Q: What does a mean-field microkinetic model on RPBE//rev-vdW-DF2 (worse than guessing on published processes) give for the EBCHDRu–purge–H₂O–purge sequence for thermal ALD of Ru on a Ru(101̄1) substrate (doses: 10 Pa for 2 s then 100 Pa for 10 s, with 5 s purges, PhEt: ethylbenzene, chd: 1,3-cyclohexadiene) (remark: this model missed its lab check; the model has no sink for the precursor's carbon, so any that stays limits growth; no growth of Ru; that may be false, as this functional puts deposition too far uphill)?
A: The net Ru GPC at 100 °C is 0.00 atoms/nm², the net Ru GPC at 200 °C is 0.00 atoms/nm², the net Ru GPC at 300 °C is 0.0095 atoms/nm² and the net Ru GPC at 400 °C is 0.041 atoms/nm².

Q: What does a mean-field microkinetic model on rev-vdW-DF2 (worse than guessing on published processes) give for the RuH₂(PF₃)₄/SiH₂Cl₂ thermal ALD process for RuSi on Ru/Si-terminated RuSi(110) (CsCl structure) (doses: 10 Pa for 2 s then 100 Pa for 10 s, with 5 s purges) (remark: this model missed its lab check; growth from the precursor alone may be false; some by-products' volatility is assumed; by-products leave only because the model's crowding weakens their binding; unlimited, CVD-like growth from an endless supply of gas, off the film's composition; not yet steady)?
A: The net Ru GPC at 200 °C is 0.71 atoms/nm² and the net Si GPC at 200 °C is 1.1 atoms/nm².